Calculated properties

## CdHg₅SeTe₅ (P1, triclinic), neutral vacant Te site (site 1 of 5), 24-atom supercell, referenced to the pure elements
DFT-PBEsol results
E_f: 1.50 eV

## MnCoAlB₂ (Amm2, orthorhombic), (010) facet, 10.1 Å thick layer
HSEsol results
near-Fermi-level density of states (DOS, window half-width ≈ 0.2 eV): 0.298 states/eV per atom

## Fe₉PtNi₂ (P4/mmm, tetragonal)
PBEsol+DMFT results
largest screened d-shell local moment in the paramagnetic phase: 2.111 μB
max. instantaneous d moment: 2.526 μB

## Ta₄Ru₃Al (P4/mmm, tetragonal), (110) facet, 6.3 Å thick layer
DFT-r2SCAN results
near-Fermi-level density of states (DOS, window half-width ≈ 0.2 eV): 0.620 states/eV per atom

## TiCu₂Al (Fm3̄m, cubic), Mg on the Al site, on 1 of 8 sublattice sites
DFT-HSE06 results
energy of substitution: 0.94 eV

## V₆Mo (R3̄, rhombohedral), (112̄0) facet, 11.1 Å thick layer
r2SCAN+SOC results
near-Fermi-level density of states (DOS, window half-width ≈ 0.2 eV): 1.435 states/eV per atom

## Sc3HfCu2 (P4/mmm)
DFT-PBEsol results
near-Fermi-level density of states (DOS, window half-width ≈ 0.4 eV): 1.004 states/eV per atom

## Hf₆AlAs₂ (P6̄2m, hexagonal), (101̄0) facet, 6.3 Å thick layer
r2SCAN+SOC results
theoretical E_g: 0.00 eV